DFT results

## the reaction CH2NH* → CH2N* + H* on Si-terminated tetragonal MoSi2(112)
r²SCAN+rVV10//rev-vdW-DF2 results
remark: the same calculation in rev-vdW-DF2 missed its lab check
activation barrier relative to the adsorbed reactant: 1.35 eV
TS energy vs. gas-phase reactant: -0.62 eV

## amorphous Al2O3 surface with an OH density of 7.2 nm⁻², RuO4 adsorbed, 1.11 nm² cell
r²SCAN+rVV10 results
remark: includes a surface proton's move; one patch of a glass that a learned potential made; the slab has a lower form
shortest distance from the molecule's Ru to the surface's O: 2.49 Å
net Bader charge of the adsorbed molecule: -0.13 e

## amorphous In-Zn oxide (In:Zn = 1:3), In atom (bonded to 5 O; 3.63 Å from the defect) at interstitial H (charge -1; as a hydroxyl; nearest metals Zn at 2.0 Å, Zn at 2.2 Å, Zn at 2.6 Å, In at 2.6 Å and Zn at 2.7 Å)
HSE06 on r²SCAN geometries results
remark: such values missed their lab check, which had only other elements; a learned potential made the glass; it may ionize in a larger cell; metals trap two of the electrons, and in HSE06 such forms are almost never as stable as charge +1
C_Q(¹¹⁵In): 253 MHz

## the gas-phase dissociation HfCl(OH)3 → HfCl(OH)2 + OH
PBE0-D3(BJ)//ωB97X-D3(BJ) results
remark: not checked against measurements
energy required to break the bond at T = 0 K: 5.53 eV

## Be-doped rock-salt MgO (4 Be replacing Mg in 16 formula units), one quasi-random cell, (001) film clamped to the lattice of NbN, space group P1, pseudocubic axes a ≤ b
PBEsol results
remark: not checked against measurements; the rock-salt cell is far from its ideal form; includes local shifts around the defects
polar displacement parallel to a averaged over magnesium sites: 0.100 Å
avg. Mg polar shift ∥ b: 0.062 Å
average Mg polar off-centering along c: 0.009 Å
formal-charge ionic polarization: 26.5 μC/cm2

## amorphous ZrO2 between Pt(111) electrodes, Zr atom (bonded to 4 O at 1.93 to 2.14 Å and 2 Pt at 2.78 to 2.93 Å; 2.3 Å into the amorphous ZrO2 from the electrode's outer plane) in a stack
r²SCAN ΔSCF results
remark: atoms' shifts narrowly missed their lab check; one small model of the interface; the oxide's binding energies are probably too high
Zr 3d core-level shift relative to the free ZrF4 molecule (solid BE from EF, molecular BE from E_vac): -10.44 eV

## Cu(111) (clean surface), reaction Hf(NO3)4 → HfN4O12* (with its ring open) at a full inhibitor layer of acetic acid (bound by AcOH → C2H3O2* + ½ H2; 6.7 per nm²), less one molecule per cell,, 1.48 nm² cell, gas at 10 Pa
transition-state theory on optB88-vdW//r²SCAN+rVV10 results
remark: not checked against measurements; the inhibitors move aside, over an unknown barrier; the top may be a constrained point on the way into the layer; with estimated vibrations
Arrhenius activation energy referenced to the adsorbed state at 250 °C: 0.53 eV
lg(k/s⁻¹) for the reaction starting from the adsorbed state, 250 °C: 7.9
log10 of the rate constant of the reverse reaction in s⁻¹ at 250 °C: -0.1
log10 of the reactive uptake coefficient at 250 °C: -2.0

## clean TiN(100), ordered monolayer of the phosphonic acid C6H7O3P (R-PO(OH)2 → RPO3H* + ½ H2, R = phenyl), 3.74 molecules per nm², 1 per cell
rev-vdW-DF2 results
remark: not checked against measurements
SAM formation energy per molecule vs the unfunctionalized surface and gas-phase precursor (negative if exothermic): -3.38 eV
reaction energy per unit area relative to the uncoated surface and gas-phase molecules (negative = favorable): -12.6 eV/nm²
Φ_bare: 3.20 eV

## elemental silicon (Si) (No. 227), Si vacancy in the core of a perfect screw dislocation, Burgers vector 1/2⟨110⟩, line along ⟨110⟩, core structure: glide set, reconstructed with a double period, one defect per 15.4 Å of line
HSE06 on r²SCAN geometries results
remark: not checked against measurements
lowest-formation-energy charge state in the dislocation core, EF at midgap: 0.00 e
most stable charge state in the bulk with the Fermi level at mid-gap: 0.00 e
+2/+1 charge-state transition energy in the bulk crystal, away from the dislocation, referenced to the bulk valence band edge: 0.08 eV
+1/0 charge-state transition energy in the bulk crystal, away from the dislocation, referenced to the bulk valence band edge: 0.12 eV
0/-1 charge-state transition energy in the bulk crystal, away from the dislocation, referenced to the bulk valence band edge: 0.79 eV
-1/-2 charge-state transition energy in the bulk crystal, away from the dislocation, referenced to the bulk valence band edge: 0.94 eV

## α-cristobalite SiO2(101) with 4.9 single silanols per nm², C atom (in C3H9OSi; bonded to 3 H and Si; one of 2 alike) of the adsorbed product of the step O-SiMe3* + H2O2 → O-SiMe2(OMe)* + H2O (earlier: SiMe3(NMe2) binds at O-H and loses NMe2 as HNMe2), coverage 0.61 per nm²
HSE06 ΔSCF on r²SCAN+rVV10 geometries results
remark: its lab check passed, but had no case like this; the product may have lower forms
C 1s binding energy (referenced to the vacuum level of the adsorbate-free surface, calibrated to one measured line): 289.91 eV

## amorphous Si3N4 with NH2 and NH site densities of 4.3 and 4.3 nm⁻², respectively, vs. amorphous SiO2 with an OH site density of 4.1 nm⁻², initial uptake of RuO4 with no inhibitor, precursor at 10 Pa
transition-state theory on r²SCAN+rVV10 (no better than guessing on published processes) results
remark: this method missed its lab check on sticking probabilities; first steps on ideal surfaces, not a film's selectivity; one patch of a glass that a learned potential made; the limits are for a further step that takes 1 s or no time; the slab has a lower form; this approach missed its lab check on selectivity
log₁₀ of uptake rate on Si3N4 over SiO2 (lower limit, 150 °C): 0.9
log₁₀ of uptake rate on Si3N4 over SiO2 (lower limit, 250 °C): 0.8
log₁₀ of uptake rate on Si3N4 over SiO2 (lower limit, 350 °C): 0.7
upper limit of the base-10 logarithm of the uptake rate on Si3N4 relative to SiO2 at 150 °C: 15.9
upper limit of the base-10 logarithm of the uptake rate on Si3N4 relative to SiO2 at 250 °C: 15.2
upper limit of the base-10 logarithm of the uptake rate on Si3N4 relative to SiO2 at 350 °C: 14.7

## In-substituted wurtzite AlN (8.33% of all cation sites) with substitution limited to every second c-plane cation layer, stress-free, Al44In4N48 cell
HSE06 results
low-frequency dielectric constant for E ⊥ c, clamped cell: 8.02
static dielectric constant along c at fixed strain: 9.39

## amorphous Ga-Zn-O with Ga:Zn = 1:5, Zn atom (with a share of the trapped electrons; neighbours O at 1.88 and 2.07 Å; nearest metal Zn at 2.54 Å; 4.51 Å from the defect) at interstitial H (charge -1; as a hydroxyl; nearest metals Zn at 2.4 Å, Zn at 2.4 Å, Zn at 2.6 Å, Zn at 2.6 Å and Zn at 3.3 Å)
HSE06 ΔSCF on r²SCAN geometries results
remark: not checked against measurements; a learned potential made the glass; it may ionize in a larger cell; metals trap two of the electrons, and in HSE06 such forms are almost never as stable as charge +1; includes a lasting rearrangement of the glass; without the cell's charged background, about 0.2 eV higher per unit of positive charge
Zn 2p core-level binding energy shift relative to the Zn average in the defect-free film: 0.15 eV

## Sm-doped polar orthorhombic ZrO2 (Pca2₁) with Sm on 18.8% of cation sites and charge-compensating vacancies on 4.69% of O sites, stress-free, one quasi-random Zr26Sm6O61 cell, single domain, axis 1 the long one and 3 along the polarization as counted from fluorite
PBEsol results
remark: not checked against measurements; the polar phase is strongly distorted
elastic tensor component C44: 62 GPa
elastic tensor component C55: 55 GPa
elastic tensor component C66: 68 GPa

## H-doped Σ5 (210)[001] symmetric tilt grain boundary in fcc Rh, 1.24 solute atoms per nm²
PBEsol results
remark: the same calculation in r2SCAN missed its lab check
solute segregation energy from its most stable site in bulk Rh to the most favourable segregation site (negative for exothermic segregation): -0.47 eV

## amorphous In-Ga-O with In:Ga = 1:5, Ga atom (bonded to 4 O and 1 H; to 5 O without the defect; 1.87 Å from the defect) at an O vacancy holding one H (charge +1; as H on metal; the missing O was bonded to 3 Ga; nearest metals Ga at 1.9 Å, Ga at 2.1 Å, Ga at 2.3 Å, In at 3.0 Å and Ga at 3.4 Å)
HSE06 on r²SCAN geometries results
remark: such values missed their lab check; a learned potential made the glass
⁷¹Ga quadrupolar coupling constant C_Q: -29.8 MHz

## hydroxylated rutile SnO2(110) with 4.7 terminal OH and 4.7 bridging OH per nm², reaction O-H* + SnCl4 → O-SnCl3* + HCl (first ligand exchange), 1.29 nm² cell
rev-vdW-DF2//r²SCAN+rVV10 results
remark: r2SCAN+rVV10 missed its lab check on barriers; a higher saddle may lie on the way; no saddle was found; sensitive to the slab's thickness
Ea from the adsorbed state: 0.92 eV
energetic span of the reaction path, desorption included (largest rise from any state to a later one): 0.92 eV

## bare wurtzite ZnO(10-10), ordered monolayer of the phosphonic acid C4H11O3P (R-PO(OH)2 → RPO3H* + H*, R = butyl, H* on a surface anion), 3.98 molecules per nm², 2 per cell
BEEF-vdW on rev-vdW-DF2 geometries results
remark: this kind of calculation missed its lab check; such changes were mostly too negative; a proton has passed between the heads, so the equation gives their average form
surface-dipole contribution to the work function change on coating (vacuum-level step, no band bending): -0.16 eV

## single gas-phase pair of neutral He and Re atoms, lowest electronic state found, head-on collision, by centre-of-mass energy
scalar-relativistic MP2 results
remark: not checked against measurements
minimum internuclear distance at a collision energy of 300 eV: 0.4728 Å
minimum internuclear distance at a collision energy of 1000 eV: 0.2988 Å
minimum internuclear distance at a collision energy of 3000 eV: 0.1835 Å

## adsorbate-free Ru(0001) surface, ordered monolayer of the carboxylic acid C13H26O2 (R-COOH → RCOO* + ½ H2, R = dodecyl)
optB88-vdW on rev-vdW-DF2 geometries results
remark: this kind of calculation missed its lab check
most favourable monolayer density in terms of energy per molecule (of 3.97, 4.54 and 5.29): 4.54 molecules/nm²

## O-site F in amorphous In-Zn mixed oxide ([In]:[Zn] = 1:2), at an O site originally bonded to Zn at 1.99 Å, In at 2.17 Å, In at 2.19 Å, In at 2.35 Å
r²SCAN results
remark: a learned potential made the glass; not checked against measurements; one site in one model; in a larger cell the conduction band may take its electrons
(+/-) transition level below the conduction band: -1.56 eV

## gaseous Ga(MeCp)Me, name: methyl(methylcyclopentadienyl)gallium
binary-encounter-Bethe (BEB) theory on Hartree-Fock orbitals with an ωB97M-V threshold results
remark: not checked against measurements
total electron-impact ionization cross section Q_ion(8 eV): 0.223 Å²
total electron-impact ionization cross section Q_ion(10 eV): 1.13 Å²
total electron-impact ionization cross section Q_ion(12 eV): 2.26 Å²
total electron-impact ionization cross section Q_ion(15 eV): 4.05 Å²
total electron-impact ionization cross section Q_ion(20 eV): 8.15 Å²
total electron-impact ionization cross section Q_ion(30 eV): 14.1 Å²

## the reaction Al(C2H5)2(CH3)* → Al(C2H5)(CH3)* + C2H5* on Al-terminated Al3Ta(110)
harmonic transition-state theory on RPBE//rev-vdW-DF2 results
200 °C forward rate constant, log10(k/s⁻¹): 11.7
300 °C forward rate constant, log10(k/s⁻¹): 11.9
400 °C forward rate constant, log10(k/s⁻¹): 12.1
log10 of the backward rate constant in site⁻¹ s⁻¹ at 300 °C and unit coverages: 8.8
log10 of the reactive sticking probability at 300 °C: -7.0

## dissociative ionization of gas-phase AlHF by electron impact to give AlF⁺ + H + 2e⁻
CCSD(T)//ωB97X-D3(BJ) results
remark: not checked against measurements
thermodynamic threshold energy at 0 K: 11.04 eV

## amorphous HfO2 with 6.7 OH per nm², reaction O-H* + HfCp2Cl2 → O-Hf(C5H5)Cl2* + CpH (HfCp2Cl2 = dichlorobis(cyclopentadienyl)hafnium) at a full inhibitor layer of (dimethylamino)trimethylsilane (bound by SiMe3(NMe2) + H* → SiC3H9* + C2H7N; 2.5 per nm²), 1.19 nm² cell, gas at 10 Pa
transition-state theory on HSE06-D3(BJ)//r²SCAN+rVV10 results
remark: not checked against measurements; from a constrained structure, not a true saddle; one patch of a glass that a learned potential made; with estimated vibrations
lg(k/s⁻¹) for the reaction starting from the adsorbed state, 250 °C: -16.9

## intermetallic RbAu3Ga2 (No. 62), r2SCAN structure, axes b < c < a
r²SCAN + Boltzmann transport with a constant relaxation time results
remark: this method missed its lab check on Hall coefficients for a constant mean free path; so anisotropic that a polycrystal's value can lie far from the mean
weak-field ordinary Hall coefficient at 295 K with the magnetic field along the a axis: -5.72 ×10⁻¹⁰ m³/C
ordinary low-field Hall coefficient RH for B ∥ b at 295 K (negative for electrons): 21.4 ×10⁻¹⁰ m³/C
weak-field ordinary Hall constant at 295 K for a c-axis field (positive if hole-like): 5.18 ×10⁻¹⁰ m³/C
direction-averaged ordinary low-field Hall coefficient RH at 295 K (negative for electrons): 6.94 ×10⁻¹⁰ m³/C

## gas-phase dissociative ionization e⁻ + InMe(NMe2)2 → InMe(NMe2)⁺ + NMe2 + 2 e⁻
B2GP-PLYP-D3(BJ)//ωB97X-D3(BJ) results
remark: not checked against measurements
thermodynamic threshold energy at 0 K: 8.56 eV

## gaseous CH2FCHF2, name: 1,1,2-trifluoroethane
PBE0-D3(BJ)//ωB97X-D3(BJ) results
remark: not checked against measurements; the ion is at best metastable
adiabatic electron affinity (optimised anion fragmented but still loosely held together): -0.40 eV
vertical detachment energy (VDE) of the anion as a loosely bound fragment complex: 3.66 eV

## hafnon (hafnium(IV) silicate), nitrogen at the oxygen position next to an oxygen vacancy defect, charge 0, spin 1/2, about Cs symmetry, nucleus: N with 1 Si at 1.63 Å and 2 Hf at 2.11 Å, part of the defect, 1.63 Å from the atom with the most spin
r²SCAN on HSE06 geometries results
remark: this charge is never the stable one
CQ(¹⁴N): 1.17 MHz
∫(ρ↑ − ρ↓) dV over the atom's Voronoi cell: 0.116 electrons

## intermetallic LuAu3Al7 (No. 167), r2SCAN structure
r²SCAN results
areal ballistic conductance for transport normal to the (0001) plane: 0.184 ×10¹⁵ S/m²
areal ballistic conductance for transport normal to the (10-10) plane: 0.312 ×10¹⁵ S/m²
areal ballistic conductance for transport normal to the (11-20) plane: 0.304 ×10¹⁵ S/m²
areal ballistic conductance for transport normal to the (10-11) plane: 0.296 ×10¹⁵ S/m²

## gaseous BBr2I, name: dibromoiodoborane
binary-encounter-Bethe (BEB) theory on Hartree-Fock orbitals with an ωB97M-V threshold results
remark: not checked against measurements
total electron-impact ionization cross section Q_ion(70 eV): 14.1 Å²
total electron-impact ionization cross section Q_ion(100 eV): 13.1 Å²
total electron-impact ionization cross section Q_ion(200 eV): 9.74 Å²
total electron-impact ionization cross section Q_ion(500 eV): 5.42 Å²
total electron-impact ionization cross section Q_ion(1000 eV): 3.21 Å²

## amorphous In-Ga-Zn-O (In:Ga:Zn = 3:1:2), O atom (bonded to 2 In and 1 Ga at 1.83 to 2.22 Å), defect-free, quenched sample 2
LAK on r²SCAN geometries results
remark: such values missed their lab check; a learned potential made the glass
electric quadrupole coupling constant C_Q of the O-17 nucleus: 4.36 MHz